Crystal, Case, Functional, Remark, Activation barrier (from the adsorbed state) [eV], Transition-state energy (relative to the separated reactants) [eV]
amorphous HfO2 with 6.7 OH per nm², "reaction Hf(OiPr)4 → Hf(OiPr)3* + OiPr* (Hf(OiPr)4 = tetraisopropoxohafnium), 2.39 nm² cell", optB88-vdW//r2SCAN+rVV10, r2SCAN+rVV10 missed its lab check on barriers; one patch of a glass that a learned potential made; other bonds change too; the saddle may be that of another motion, 1.53, -1.84